According to HSE06, Hg2Mg2SeTe3 (P3m1) has a theoretical band-gap energy of 0.53 eV.
At the PBEsol level, HfW3C2N2 (R-3m) shows a theoretical band-gap energy of 0.00 eV.
According to LDA, PdCrO4 (Cmmm) (spins up-up-down) has a theoretical band-gap energy of 0.00 eV.
According to DD-RSH-CAM, AlHf2NbO8 (I-4m2) has a theoretical band-gap energy of 5.30 eV.
According to r²SCAN+rVV10, Ta3PdAu2Zn6 (Cmmm) has a theoretical band-gap energy of 0.00 eV.
According to WC, L10 FeNi (+1.2% uniaxial strain along [001]) has a theoretical band-gap energy of 0.00 eV.
At the GW (G0W0 from HSE06) level, Zr2N2O (Cmc21) (on the lattice of Ti2N2O) shows a theoretical band-gap energy of 1.92 eV.
At the PBEsol level, Mg3ZnSn2Si2O12 (P1) shows a theoretical band-gap energy of 2.21 eV.
At the HSE06 level, Cu3Al5 (Pmmm) shows a theoretical band-gap energy of 0.00 eV.
According to HSE06, W2CrMo (P4/mmm) has a theoretical band-gap energy of 0.00 eV.
According to HISS, K2CuC2O6 (Fdd2) (at 9 GPa) has a theoretical band-gap energy of 5.00 eV.
At the HSE12s level, IrF4 (Fdd2) (at 2.5 GPa) shows a theoretical band-gap energy of 2.23 eV.
At the GW (G0W0 from PBE) level, delafossite CuInO2 (R-3m) shows a theoretical band-gap energy of 1.50 eV.
At the HSE06 level, CuZnGa2 (Cmcm) shows a theoretical band-gap energy of 0.00 eV.
At the rVV10 level, C2H12F6N6Ti (C2/m) (at 8 GPa) shows a theoretical band-gap energy of 2.37 eV.
At the LDA level, Ti2WRu3Si3 (Amm2) (on the lattice of Zr2WRu3Si3) shows a theoretical band-gap energy of 0.00 eV.